Compound; Space group; Case; Functional; Result
ZnSnO₃; R32; neutral Zn self-interstitial (Znᵢ), 40-atom cell; r²SCAN; maximum atomic displacement in the host lattice 0.678 angstrom
CaPdAuGa₂; P4/nmm; -; PET-OMat-S (machine-learned potential); ΔH_f -0.66 eV atom⁻¹
Cs₂OsO₂Cl₄(100) surface; I4/mmm; 14.4 Å film; PBEsol; CBM depth below vacuum 4.39 eV
MgPSe₃; R3̄; atomically thin sheet, 1 layer; r2SCAN+rVV10; electron effective mass m* 0.43 mₑ